| Crystal | Symmetry | System | Functional | Result |
|---|---|---|---|---|
| S2 W1 | - | As_{S} center in a sheet, 7.14% As | PBE | thickness excluding van der Waals radii 3.364 angstrom; average distance from the dopant site to its 3 nearest neighbors 2.578 angstrom; relative change in area per atom 1.126 % |
| HfSTe | - | neutral Hf vacancy in a sheet, 36-atom cell | PBEsol | thickness excluding van der Waals radii 3.398 angstrom; avg. 1NN radial relaxation around the defect (+ outward, − inward) 0.223 angstrom; max. displacement of host atoms 0.223 angstrom |
| S1 Se7 Sn4 | - | neutral S_{Se} center (site 4 of 7) in a sheet, 36-atom cell | PBE | thickness excluding van der Waals radii 3.289 angstrom; avg. 1NN radial relaxation around the defect (+ outward, − inward) -0.008 angstrom; max. displacement of host atoms 0.033 angstrom |
| trigonal Cd1 H2 O2 | P-3m1 | freestanding sheet, 3 layers | r2SCAN+rVV10 | thickness excluding van der Waals radii 13.33 angstrom; mean spacing of neighbouring layers 4.586 angstrom |